Computed values

compound  symmetry  case  measured  functional  result
Cs2Li4SrGe24P24  P4/m  -  -  r2SCAN+rVV10  volume 23.1 Å³ per atom
LaPaO₄ (lanthanum protactinium oxide)  I4₁/amd  -  -  hybrid DFT (HSE06)  calculated band gap 4.61 eV
Sr5GdYAl(BO3)6  P1  -  -  DFT (r2SCAN)  density 4.57 g/cm³; energy above competing phases 63 meV/atom; cohesive energy 6.50 eV/atom
Y₂ZrO₅ (yttrium zirconium oxide)  Cmcm  -  -  hybrid DFT (HSE06)  calculated band gap 5.85 eV
Lu5TaN6  C2/m  -  -  DFT (r2SCAN)  shear modulus 167 GPa; Young's modulus 397 GPa
TiTaVCo3Ge2Bi  Cm  (010) surface, no spin  -  DFT (r2SCAN)  surface energy 2.25 J/m²
Rb3NbTeS3  F-43m  -  -  hybrid DFT (HSE06)  calculated band gap 2.43 eV
CsIn₄As₃Se₂  P4₂/mmc  -  -  r2SCAN+rVV10  bulk modulus 42 GPa
CsBaSb (cesium barium antimonide)  Pnma  -  -  hybrid DFT (HSE06)  calculated band gap 1.89 eV
Ta₄Rh₉Pt₇ intermetallic  P4/mmm  -  -  DFT (PBEsol)  energy of formation -0.56 eV per atom
NaSc₂B₃ (sodium scandium boride)  P-3m1  -  -  r2SCAN+rVV10  energy of formation -0.62 eV per atom
Nb₅Sb₄ (niobium antimonide)  I4/m  -  density = 8.17 g/cm³  DFT (r2SCAN)  density 8.18 g/cm³; energy above competing phases -24 meV/atom; cohesive energy 5.07 eV/atom; states at Fermi level 0.46 per eV per atom
MnPtI4  P42/mcm  -  -  r2SCAN+U+rVV10  density 5.06 g/cm³; energy above competing phases 167 meV/atom
NbCuAlSi (niobium copper aluminum silicide)  Pmmm  -  -  DFT (r2SCAN)  volume 14.1 Å³ per atom
Zn₄Be₆Ge₃Si₇N₂₀  Pm  -  -  derived from a search for surface states (r2SCAN)  share of the crystal's semilocal gap that the face keeps 96 %
Li₂VCl₆ (lithium vanadium chloride)  R-3  orbitals: Cl Li V  -  r2SCAN+rVV10  exfoliation energy 12.7 meV/Å²; share of Cl s at the top of a free layer's filled states 0.00 %; share of Cl p at the top of a free layer's filled states 35 %; share of Li s at the top of a free layer's filled states 0.00 %; share of V s at the top of a free layer's filled states 0.00 %; share of V d at the top of a free layer's filled states 64 %